Computed values

compound & system & theory & remark & result \\
\hline
bixbyite In$_{2}$O$_{3}$ exposing an adsorbate-free (111) plane & C atom (bonded to N and 2 C) of intact adsorbed aniline, coverage 0.56 per nm² & r2SCAN on r2SCAN+rVV10 geometries & - & Bader charge on C in the ground state 0.29 e; final-state Bader charge of C, including the core-hole charge -0.84 e; ΔN$_{Bader}$ of the adsorbate (core-hole state minus ground state, overestimates charge transfer) 0.20 \\
p(2×1)-O/Mo(110) (0.5 ML, threefold hollow) & C atom (bonded to 3 H and N; one of 8 alike) of intact adsorbed Ti(NMe2)4, coverage 0.89 per nm² & r2SCAN on r2SCAN+rVV10 geometries & at best metastable, as a reacted form is lower & Bader charge on C in the ground state 0.29 e; final-state Bader charge of C, including the core-hole charge -0.83 e; ΔN$_{Bader}$ of the adsorbate (core-hole state minus ground state, overestimates charge transfer) 0.47; spread of the C 1s initial-state shifts across like atoms (highest minus lowest) 0.39 eV \\
F/a-HfO$_{2}$ at 6.7 F atoms nm⁻² & C atom (bonded to 3 H and Al; C-Al 1.93 Å) of intact adsorbed AlMe2Cl, coverage 0.84 per nm² & r2SCAN on r2SCAN+rVV10 geometries & one small patch, and a learned potential made the glass; the surface is metastable, as it has a lower form & Bader charge on C in the ground state -0.73 e; final-state Bader charge of C, including the core-hole charge -1.39 e; ΔN$_{Bader}$ of the adsorbate (core-hole state minus ground state, overestimates charge transfer) 0.10 \\
F-terminated Si(100)-(2×1) (one F per dimer atom) & C atom (in C2H8NSi; bonded to 3 H and N; one of 2 alike) of reacted SiH3(NMe2) (split into C2H8FNSi (with F from the slab, with no bond to the surface) and H (on Si)), coverage 0.85 per nm² & r2SCAN on r2SCAN+rVV10 geometries & other products may be lower & Bader charge on C in the ground state 0.33 e; final-state Bader charge of C, including the core-hole charge -0.73 e; ΔN$_{Bader}$ of the adsorbate (core-hole state minus ground state, overestimates charge transfer) 0.06 \\
Ru(0001), with a quarter layer of O in hcp hollows (2×2) & C atom (in CH3Zn; bonded to 3 H and Zn) of reacted ZnMe2 (split into CH3Zn (on Ru) and CH3 (on Ru)), coverage 0.99 per nm² & r2SCAN on r2SCAN+rVV10 geometries & other products may be lower & Bader charge on C in the ground state -0.39 e; final-state Bader charge of C, including the core-hole charge -1.16 e; ΔN$_{Bader}$ of the adsorbate (core-hole state minus ground state, overestimates charge transfer) 0.63 \\
Ir(111) with one fcc-bound O atom per four top-layer Ir atoms (2×2 periodicity) & C atom (in C4H11NSi; bonded to 2 H, N and C; one of 2 alike) of reacted SiH3(NEt2) (split into C4H11NSi (on Ir and O), OH (with O from the slab, with no bond to the surface) and H (on Ir)), coverage 0.98 per nm² & r2SCAN on r2SCAN+rVV10 geometries & other products may be lower & Bader charge on C in the ground state 0.28 e; final-state Bader charge of C, including the core-hole charge -0.78 e; ΔN$_{Bader}$ of the adsorbate (core-hole state minus ground state, overestimates charge transfer) 0.48; spread of the C 1s initial-state shifts across like atoms (highest minus lowest) 0.17 eV \\
hydroxylated α-Al2O3(0001), with 15.3 bridging OH per nm² & C atom (in a molecule with no bond to the surface; bonded to 3 H and C) of intact adsorbed butanal, coverage 0.73 per nm² & r2SCAN on r2SCAN+rVV10 geometries & - & Bader charge on C in the ground state 0.06 e; final-state Bader charge of C, including the core-hole charge -1.10 e; ΔN$_{Bader}$ of the adsorbate (core-hole state minus ground state, overestimates charge transfer) 0.07 \\
amorphous SiO2 with 4.1 F per nm² & C atom (bonded to H, 2 C and Hf; one of 8 alike) of intact adsorbed Hf(MeCp)2Me(OMe), coverage 0.69 per nm² & r2SCAN on r2SCAN+rVV10 geometries & one small patch, and a learned potential made the glass; the surface is metastable, as it has a lower form; partly dissociated, with a bond stretched by over 18% & Bader charge on C in the ground state -0.16 e; final-state Bader charge of C, including the core-hole charge -1.29 e; ΔN$_{Bader}$ of the adsorbate (core-hole state minus ground state, overestimates charge transfer) 0.06; spread of the C 1s initial-state shifts across like atoms (highest minus lowest) 0.27 eV \\
hydroxylated (001) face of anatase-phase TiO$_{2}$ bearing 4.7 terminal OH groups per square nanometer & C atom (bonded to 3 H and Si; one of 3 alike) of intact adsorbed trimethyl(pyrrolidino)silane, coverage 0.78 per nm² & r2SCAN on r2SCAN+rVV10 geometries & the real surface's full reconstruction is left out; at best metastable, as a reacted form is lower & Bader charge on C in the ground state -0.69 e; final-state Bader charge of C, including the core-hole charge -1.40 e; ΔN$_{Bader}$ of the adsorbate (core-hole state minus ground state, overestimates charge transfer) 0.09; spread of the C 1s initial-state shifts across like atoms (highest minus lowest) 0.34 eV \\
4H-SiC & C-As pair (C$_{\mathrm{Si}}$–As$_{\mathrm{Si}}$), 4H polytype, charge +1, on the Si site with 4 C at 1.88 to 1.89 Å & r2SCAN meta-GGA & - & Bader charge on a single C atom at 1.0 Å from the defect centre -1.53 e; Bader charge on a single C atom at 1.5 Å from the defect centre 0.10 e; 2-atom average of the C net atomic charge (Bader) at 2.3 Å from the defect center -2.00 e; 2-atom average of the C net atomic charge (Bader) at 2.5 Å from the defect center -2.25 e; 2-atom average of the Si net atomic charge (Bader) at 2.6 Å from the defect center 2.71 e; Bader charge on a single Si atom at 2.7 Å from the defect centre 2.72 e \\
diamond(100)-2×1, clean, symmetric-dimer model & C atom (in C2H3O2; bonded to 3 H and C) of reacted acetic acid (split into C2H3O2 (on C) and H (on C)), coverage 0.99 per nm² & r2SCAN on r2SCAN+rVV10 geometries & other products may be lower & Bader charge on C in the ground state -0.02 e; final-state Bader charge of C, including the core-hole charge -1.16 e; ΔN$_{Bader}$ of the adsorbate (core-hole state minus ground state, overestimates charge transfer) 0.34 \\
hydroxylated m-ZrO$_{2}$($\bar{1}$11) slab with 4.5 bridge-bonded OH per nm² of surface & C atom (in C10H10ClHf; bonded to H, 2 C and Hf; one of 10 alike) of reacted HfCp2Cl2 (split into C10H10ClHf (on O) and Cl (on Zr)), coverage 0.75 per nm² & r2SCAN on r2SCAN+rVV10 geometries & other products may be lower & Bader charge on C in the ground state -0.22 e; final-state Bader charge of C, including the core-hole charge -1.28 e; ΔN$_{Bader}$ of the adsorbate (core-hole state minus ground state, overestimates charge transfer) 0.11; spread of the C 1s initial-state shifts across like atoms (highest minus lowest) 0.47 eV \\
clean Rh(111) & C atom (bonded to O and Co, and to Rh of the surface; one of 3 alike) of intact adsorbed Co(CO)3(NO), coverage 1.01 per nm² & r2SCAN on r2SCAN+rVV10 geometries & at best metastable, as a reacted form is lower & Bader charge on C in the ground state 0.87 e; final-state Bader charge of C, including the core-hole charge 0.20 e; ΔN$_{Bader}$ of the adsorbate (core-hole state minus ground state, overestimates charge transfer) 1.06 \\
β-Si3N4(0001) with 6.0 NH2 and 6.0 NH per nm² & C atom (in C5H5Ni; bonded to H, 2 C and Ni; one of 2 alike) of the adsorbed product of the step N-H* + NiCp2 → N-Ni(C5H5)* + CpH, coverage 0.67 per nm² & r2SCAN on r2SCAN+rVV10 geometries & the product may have lower forms & Bader charge on C in the ground state -0.19 e; final-state Bader charge of C, including the core-hole charge -1.22 e; ΔN$_{Bader}$ of the adsorbate (core-hole state minus ground state, overestimates charge transfer) 0.28 \\
bare Ge(100), with buckled dimers (p(2×2)) & C atom (bonded to 3 F and C; one of 2 alike) of intact adsorbed hexafluoroacetylacetone (enol), coverage 0.78 per nm² & r2SCAN on r2SCAN+rVV10 geometries & less sure, as electrons probably drifted into a level that the hole pulls down & final-state Bader charge of C, including the core-hole charge 0.83 e; ΔN$_{Bader}$ of the adsorbate (core-hole state minus ground state, overestimates charge transfer) 0.27 \\
adsorbate-free (111) surface of CoSi$_{2}$ with Si/Co/Si as its top three atomic layers & C atom (bonded to 3 H and In; one of 3 alike) of intact adsorbed InMe3, coverage 0.91 per nm² & r2SCAN on r2SCAN+rVV10 geometries & at best metastable, as a reacted form is lower & Bader charge on C in the ground state -0.36 e; final-state Bader charge of C, including the core-hole charge -1.21 e; ΔN$_{Bader}$ of the adsorbate (core-hole state minus ground state, overestimates charge transfer) 0.46; spread of the C 1s initial-state shifts across like atoms (highest minus lowest) 0.07 eV \\
GaAs & S-C pair (S$_{\mathrm{As}}$–C$_{\mathrm{As}}$), charge 0, atom: C with 4 Ga at 2.02 to 2.06 Å, part of the defect & r2SCAN meta-GGA & - & ground-state Bader charge of C -1.24 e \\
hydroxylated wurtzite ZnO(0001) with a bridging OH density of 5.6 × 10¹⁴ cm⁻² & C atom (in C6H15InN; bonded to 3 H and N; one of 2 alike) of the adsorbed product of the step O-H* + InMe2(dmp) → O-InMe(dmp)* + CH4 (dmp = 3-dimethylaminopropyl), coverage 0.92 per nm² & r2SCAN on r2SCAN+rVV10 geometries & the slab has an unscreened polarization field; the product may have lower forms & Bader charge on C in the ground state 0.33 e; final-state Bader charge of C, including the core-hole charge -0.77 e; ΔN$_{Bader}$ of the adsorbate (core-hole state minus ground state, overestimates charge transfer) 0.11 \\
bare W(110) & C atom (bonded to H, 2 C and Pt, and to W of the surface) of intact adsorbed Pt(MeCp)Me3, coverage 0.88 per nm² & r2SCAN on r2SCAN+rVV10 geometries & partly dissociated, with a bond stretched by over 18%; at best metastable, as a reacted form is lower & Bader charge on C in the ground state -0.27 e; final-state Bader charge of C, including the core-hole charge -1.06 e; ΔN$_{Bader}$ of the adsorbate (core-hole state minus ground state, overestimates charge transfer) 0.83 \\
AlN(0001), with three F for every four top Al atoms & C atom (in C2H5Zn; bonded to 2 H, C and Zn) of reacted ZnEt2 (split into C2H5Zn (on F) and C2H5 (on Al)), coverage 1.00 per nm² & r2SCAN on r2SCAN+rVV10 geometries & the slab has an unscreened polarization field; other products may be lower & Bader charge on C in the ground state -0.28 e; final-state Bader charge of C, including the core-hole charge -1.15 e; ΔN$_{Bader}$ of the adsorbate (core-hole state minus ground state, overestimates charge transfer) 0.14 \\
clean Co(0001) & C atom (bonded to 2 C and S, and to Co of the surface) of intact adsorbed PhSH, coverage 1.19 per nm² & r2SCAN on r2SCAN+rVV10 geometries & at best metastable, as a reacted form is lower & Bader charge on C in the ground state -0.20 e; final-state Bader charge of C, including the core-hole charge -1.27 e; ΔN$_{Bader}$ of the adsorbate (core-hole state minus ground state, overestimates charge transfer) 0.96 \\
clean, distorted cubic TaN(100) surface & C atom (bonded to 3 H and N; one of 4 alike) of intact adsorbed Hf(NEtMe)4, coverage 0.65 per nm² & r2SCAN on r2SCAN+rVV10 geometries & the thin slab distorts; the surface is metastable, as it has a lower form & Bader charge on C in the ground state 0.29 e; spread of the C 1s initial-state shifts across like atoms (highest minus lowest) 0.36 eV \\
bare GaN(10-10) & C atom (in C2H5; bonded to 3 H and C; 2.4 Å above the adsorbate-free surface's top heavy atom) of reacted AlEt3 (split into C2H5Al (on Ga and N) and 2 × C2H5 (on Ga)), coverage 1.01 per nm² & r2SCAN on r2SCAN+rVV10 geometries & other products may be lower & Bader charge on C in the ground state -0.03 e; final-state Bader charge of C, including the core-hole charge -1.11 e; ΔN$_{Bader}$ of the adsorbate (core-hole state minus ground state, overestimates charge transfer) 0.21 \\
clean Al(111) & C atom (in C4H10AlO; bonded to 3 H and Al) of the adsorbed product of the step AlMe2(OiPr) → AlMe(OiPr)* + Me*, coverage 0.91 per nm² & r2SCAN on r2SCAN+rVV10 geometries & the product may have lower forms; the hole is probably overscreened in this small cell & final-state Bader charge of C, including the core-hole charge -1.36 e; ΔN$_{Bader}$ of the adsorbate (core-hole state minus ground state, overestimates charge transfer) 1.12 \\